Computed values

When monoclinic PbGeSi₂O₈ [Pm] (fixed WGeSi₂O₈ cell) is calculated with GGA-PBEsol, the calculated electronic band gap is 1.23 eV.

We ran HSE06@PBE on a sheet of BiSbSe3 and found that its calculated electronic band gap is 0.99 eV.

When HgBrI [P-4m2] is calculated with DFT-LDA, the effective mass of electrons is 0.17 m_e.

We ran r2SCAN+D3(BJ)-ATM on trigonal MgZnO₂ [P3̄m1] and found that its mh* (harmonic average over directions) is 1.306 m_e.

We ran GGA-PBE on YTiSi [P4/nmm] (remark: doubtful: it includes the strain energy of another functional's geometry) and found that its formation energy per atom is -0.67 eV per atom.

When B2 HfRu [Pm3̄m] is calculated with DFT-LDA (remark: without LO-TO splitting), the highest phonon wavenumber at q = 0 (without LO–TO splitting) is 173 1/cm.

We ran GGA-PBE on orthorhombic Hf₂Ag [Cmcm] and found that its formation energy per atom is 0.07 eV per atom.

When 2H-silver gallate [P6₃/mmc] ((0001) plane strained biaxially by -3.6%, remaining dimensions unchanged) is calculated with PBE+D3, the mh* (harmonic average over directions) is 1.246 m_e.

When a 2D sheet of titanium(IV) selenide is calculated with HSE, the calculated electronic band gap is 0.00 eV.

When Ru3Co [P-6m2] is calculated with SCAN, the calculated electronic band gap is 0.00 eV.

When orthorhombic Ni₃GeSi [Cmcm] (+1.5% [001]/[100] shear strain) is calculated with PET-OMat-S (machine-learned potential), the strain energy is 0.935 meV per atom and the shear stress is 1.516 GPa.

We ran CHGNet 0.3.0 (machine-learned potential) on rhombohedral Sr₃ZnIrO₆ [R3̄c] and found that its cell volume per atom is 14.0 A^3/atom.